Computed values

| Crystal | Space group | System | Method | Remark | Result |
|---|---|---|---|---|---|
| 4H-SiC | P63mc | Mg on Si's site next to Ti on Si's site, on the quasi-cubic site of Si and the quasi-cubic site of Si, net spin 2 μB at charge 0 and 1 μB at charge -1 | DD-r2SCAN | the spin is unsure; such barriers missed their lab check, and real ones can be far lower | Eb (Marcus), hole capture, q = -1 0.15 eV |
| beta-Ga₂O₃ | - | defect pair of a nitrogen-for-oxygen substitution and the gallium vacancy, CN(Ga site) = 4 O at 1.84 Å on average, CN(O site) = 3 Ga at 1.87 Å on average, total moment 1 μ_B in the -1 charge state and 0 μ_B in the -2 charge state, using the metastable structure of the -1 charge state | DD-r2SCAN | one charge is never the lowest (negative U); the host also self-traps holes; such barriers missed their lab check, and real ones can be far lower | Eb (Marcus), hole capture, q = -2 0.24 eV |
| GaN | - | defect pair of a cadmium-for-gallium substitution and a cadmium-for-gallium substitution, net magnetization 2 μB (q = 0), 1 μB (q = -1) | HISS | the carrier changes its orbital on the way; such barriers missed their lab check, and real ones can be far lower | Eb (Marcus), hole capture, q = -1 0.00 eV |
| monoclinic ZrO2 | P21/c | Se on O's site, on the O site with 3 Zr neighbours at a mean 2.09 Å, net spin 0 μB at charge +2 and 1 μB at charge +1, in a metastable form at charge +2 | DFT (r2SCAN) | it has rearranged away from the named sites; one charge is never the lowest (negative U); such barriers missed their lab check, and real ones can be far lower | Marcus activation energy for electron capture by the defect in charge state +2 0.04 eV |
| diamond cubic Si | Fd-3m | Au on Si's site next to interstitial Li, net spin 2 μB at charge 0 and 1 μB at charge -1 | DFT (r2SCAN) | the spin is unsure; other motions may carry the capture; the carrier moves to other atoms on the way, and a lower barrier may exist; such barriers missed their lab check, and real ones can be far lower | Marcus activation energy for electron capture by the defect in charge state 0 0.08 eV |
| MgO | - | chromium-for-magnesium substitution, net magnetization 3 μB (q = +1), 4 μB (q = 0) | hybrid DFT (HSE06) | such barriers missed their lab check, and real ones can be far lower | Marcus activation energy for electron capture by the defect in charge state +1 0.02 eV; classical hole-capture energy barrier from the crossing of the configuration-coordinate curves, initial charge 0 1.57 eV; Eb (Marcus), hole capture, q = 0 1.15 eV |
| monoclinic HfO₂ | P2₁/c | defect pair of a barium-for-hafnium substitution and a fluorine-for-oxygen substitution, 3-coordinate O site, mean O–Hf bond length 2.08 Å, spin-only moments 1 μB (charge 0) and 0 μB (charge -1) | DFT (r2SCAN) | one charge is never the lowest (negative U); from an extrapolated curve; such barriers missed their lab check, and real ones can be far lower | Marcus activation energy for electron capture by the defect in charge state 0 1.55 eV |
| zinc-blende SiGe | - | defect pair of a phosphorus-for-germanium substitution and the silicon vacancy, ordered alloy, total magnetic moment 0 μB for q = +1 and 1 μB for q = 0 | HISS | the carrier changes its orbital on the way; such barriers missed their lab check, and real ones can be far lower | Eb (Marcus), hole capture, q = 0 0.01 eV |
| wurtzite ZnO | P63mc | vanadium (V, which isn't a vacancy) on Zn's site, net spin 0 μB at charge +3 and 1 μB at charge +2 | DD-r2SCAN | such barriers missed their lab check, and real ones can be far lower | Marcus activation energy for electron capture by the defect in charge state +3 0.33 eV; classical hole-capture energy barrier from the crossing of the configuration-coordinate curves, initial charge +2 0.01 eV; Eb (Marcus), hole capture, q = +2 0.01 eV |
| GaP | - | gallium on the phosphorus site, net magnetization 2 μB (q = 0), 1 μB (q = -1) | HISS | the spin is unsure; the carrier changes its orbital on the way; such barriers missed their lab check, and real ones can be far lower | Marcus activation energy for electron capture by the defect in charge state 0 1.16 eV; Eb (Marcus), hole capture, q = -1 0.39 eV |
| cubic Y2O3 | Ia-3 | Sb on Y's site, on the Y site with 6 O neighbours at a mean 2.28 Å, net spin 0 μB at charge 0 and 1 μB at charge -1, in a metastable form at charge 0 | DD-r2SCAN | one charge is never the lowest (negative U); one vibration describes it poorly; the host also self-traps holes; such barriers missed their lab check, and real ones can be far lower | Eb (Marcus), hole capture, q = -1 1.38 eV |
| anatase TiO2 | I41/amd | Ni on Ti's site, net spin 1 μB at charge -1 and 2 μB at charge -2 | DD-r2SCAN | from an extrapolated curve; such barriers missed their lab check, and real ones can be far lower | Marcus activation energy for electron capture by the defect in charge state -1 0.26 eV |
| ZnSe | - | copper-for-zinc substitution, net magnetization 1 μB (q = 0), 0 μB (q = -1) | hybrid DFT (HSE06) | such barriers missed their lab check, and real ones can be far lower | Eb (Marcus), hole capture, q = -1 0.25 eV |
| sinoite (Si₂N₂O) | - | nickel-for-silicon substitution, net magnetization 4 μB (q = 0), 3 μB (q = -1) | DFT (r2SCAN) | the spin is unsure; such barriers missed their lab check, and real ones can be far lower | Eb (Marcus), hole capture, q = -1 0.03 eV |
| zinc-blende GaSb | F-43m | Sb on Ga's site, net spin 0 μB at charge +2 and 1 μB at charge +1 | DD-r2SCAN | such barriers missed their lab check, and real ones can be far lower | Marcus activation energy for electron capture by the defect in charge state +2 0.32 eV; classical hole-capture energy barrier from the crossing of the configuration-coordinate curves, initial charge +1 0.11 eV; Eb (Marcus), hole capture, q = +1 0.12 eV |
| α-quartz SiO₂ | P3₂21 | defect pair of a carbon-for-oxygen substitution and interstitial copper, net magnetization 2 μB (q = +1), 1 μB (q = 0) | HISS | the spin is unsure; one vibration describes it poorly; such barriers missed their lab check, and real ones can be far lower | Eb (Marcus), hole capture, q = 0 1.27 eV |
| bixbyite In₂O₃ | - | selenium-for-oxygen substitution, net magnetization 0 μB (q = +4), 1 μB (q = +3) | DD-r2SCAN | it has rearranged away from the named sites; one charge is never the lowest (negative U); the host also self-traps holes; from an extrapolated curve; such barriers missed their lab check, and real ones can be far lower | Eb (Marcus), hole capture, q = +3 0.02 eV |
| HfZrO₄ | Pc | defect pair of a tungsten-for-hafnium substitution and interstitial hydrogen, M_tot = 2 μ_B at q = -1, M_tot = 1 μ_B at q = -2, metastable state at q = -2 | DFT (r2SCAN) | from an extrapolated curve; such barriers missed their lab check, and real ones can be far lower | Marcus activation energy for electron capture by the defect in charge state -1 0.07 eV |
| A-type La₂O₃ | - | tin-for-lanthanum substitution, M_tot = 0 μ_B at q = -1, M_tot = 1 μ_B at q = -2, metastable state at q = -1 | DFT (r2SCAN) | one charge is never the lowest (negative U); one charge would lose its carrier to a band; the host also self-traps holes; from an extrapolated curve; such barriers missed their lab check, and real ones can be far lower | Eb (Marcus), hole capture, q = -2 1.23 eV |
| alpha-Al₂O₃ | - | interstitial silver, net magnetization 1 μB (q = +2), 0 μB (q = +1) | HISS | the same atoms are lower as another defect; such barriers missed their lab check, and real ones can be far lower | Eb (Marcus), hole capture, q = +1 0.18 eV |
| HfSiO4 | I41/amd | Cu on Hf's site, net spin 4 μB at charge +1 and 3 μB at charge 0 | DD-r2SCAN | the same atoms are lower as another defect; the spin is unsure; the carrier changes its orbital on the way; a real capture probably passes through an excited state; such barriers missed their lab check, and real ones can be far lower | Eb (Marcus), hole capture, q = 0 0.00 eV |